We ran DFT-LDA on neutral antisite cobalt on the silicon sublattice (next to 3 Co, 6 Si and 1 Ti) in NiCoTiSi₆ in #156 (36-atom supercell) and found that its density of states within about 0.4 eV of the Fermi level is 0.406 states/eV per atom.
We ran PBE+D3(BJ) on an antimony dopant on a niobium site in WNbS₃Te in #156 (sublattice concentration 1/4) (remark: doubtful) and found that its density of states within about 0.4 eV of the Fermi level is 0.361 states/eV per atom.
When MoNbC₂ in #164 is calculated with rev-vdW-DF2, the density of states within about 0.4 eV of the Fermi level is 0.617 states/eV per atom.
When a neutral Ga vacancy in InGaTe2 in R-3m (28-atom cell) is calculated with r2SCAN meta-GGA, the density of states within about 0.4 eV of the Fermi level is 0.355 states/eV per atom.
When an isolated sheet of PtSSe is calculated with GFN1-xTB (tight binding), the density of states within about 0.4 eV of the Fermi level is 0.034 states/eV per atom.
When N substituting for C in Zr2CS MAX phase in P63/mmc (12.5% N) is calculated with DFT (PBEsol), the density of states within about 0.4 eV of the Fermi level is 0.266 states/eV per atom.
We ran PBE+D3(BJ) on S in #55 and found that its density of states within about 0.4 eV of the Fermi level is 0.434 states/eV per atom.
When Ir2GeSi in Pmm2 is calculated with RPBE, the density of states within about 0.4 eV of the Fermi level is 0.452 states/eV per atom.
We ran r2SCAN meta-GGA on an aluminum dopant on a silicon site (next to 4 Ni) in NiCoSi₄ in #166 (x_Al = 4.17%) and found that its density of states within about 0.4 eV of the Fermi level is 0.207 states/eV per atom.
When CuGaInO₄ in #160 is calculated with r2SCAN meta-GGA (remark: doubtful), the density of states within about 0.4 eV of the Fermi level is 0.156 states/eV per atom and the spin polarisation near the Fermi level is -88.64 %.
When neutral antisite nickel on the silicon sublattice (site 1 of 2) in NiCoSi₂ in #31 ((100) biaxial strain ε = -1.5% (indexed on the ordered crystal's axes), 32 atoms per cell) is calculated with DFT (PBEsol), the density of states within about 0.4 eV of the Fermi level is 0.503 states/eV per atom, the spin polarisation near the Fermi level is -8.70 %, the net spin moment of the cell is 1.265 μB and the largest spin moment on one atom is 0.492 μB.
We ran PBEsol+D3 on a sheet of Ge2SSe3 and found that its density of states within about 0.4 eV of the Fermi level is 0.228 states/eV per atom.
We ran DFT (PBE) on neutral antisite bromine on the chlorine sublattice (site 5 of 6) in ordered RuCl₁.₅Br₁.₅ in #6 (32-atom supercell) (remark: doubtful) and found that its density of states within about 0.4 eV of the Fermi level is 0.581 states/eV per atom.
When Ge₇C in #215 is calculated with GFN1-xTB (tight binding), the density of states within about 0.4 eV of the Fermi level is 0.134 states/eV per atom, the shear modulus (Hill average) is 36.21 GPa, the Young's modulus (Hill average) is 94.96 GPa, the highest zone-centre vibration of the computed cell is 310.6 cm⁻¹, the energy of mixing from C and Ge in the Fd-3m structure is 428.7 meV/atom and the Poisson's ratio (Hill average) is 0.311.
We ran RPBE on an indium dopant on a niobium site in ordered Nb₀.₂₅Ta₀.₇₅O₂ in #123 (sublattice concentration 1/4) and found that its density of states within about 0.4 eV of the Fermi level is 0.363 states/eV per atom.
We ran DFT (PBE) on PdPt₄ in #12 (remark: doubtful) and found that its density of states within about 0.4 eV of the Fermi level is 1.572 states/eV per atom.